1. bare (10$\bar{1}$0) facet of hexagonal wurtzite ZnO, surface Zn atom (bonded to O, and to 2 N of the adsorbate; 1.5 Å above the adsorbate-free surface's top heavy atom) beside the adsorbed product of the step Hf(NMe2)3* → Hf(NMe2)2* + NMe2* (earlier: Hf(NMe2)4 dissociates at its bond to NMe2), surface coverage 0.75 nm⁻²: r2SCAN+rVV10 (remark: the product may have lower forms) zinc–oxygen bond length 2.03 angstrom, distance from Zn to the nearest N atom of the adsorbate 1.96 angstrom, longest Zn–N bond length to the adsorbate 2.01 angstrom